Calculated properties

Crystal; Case; Theory; Result
gaseous V(OH)(OEt)3; name: triethoxo(hydroxo)vanadium; ωB97X-D3(BJ); "Hirshfeld charge on the V atom 0.56 e; Hirshfeld charge on the hydroxo ligand -0.18 e; least positive Hirshfeld charge on one ethoxo ligand -0.15 e; most positive Hirshfeld charge on one ethoxo ligand -0.12 e; Hirshfeld spin population on the V atom 0.93; Hirshfeld spin population on the hydroxo ligand 0.03"
gaseous V(O)Et3⁺; doublet, rearranged, cation of: triethyloxovanadium; ωB97X-D3(BJ); "Hirshfeld charge on the V atom 0.47 e; Hirshfeld charge on the O atom -0.25 e; Hirshfeld spin population on the V atom 1.03; Hirshfeld spin population on the O atom -0.09"